First-principles data

Q: What does r2SCAN meta-GGA give for Mn2VS4 (P-1)?
A: The formation energy is -1.05 eV per atom.

Q: What does r2SCAN meta-GGA give for Mg6GaO8 (Fm-3m)?
A: The formation energy is -2.63 eV per atom.

Task: estimate the r²SCAN+U result for Zn2Ni3O8 (C2/m).
Answer: formation energy -1.04 eV per atom

Task: estimate the r²SCAN+rVV10 result for ZnAs2O4 (P21/c).
Answer: formation energy -1.44 eV per atom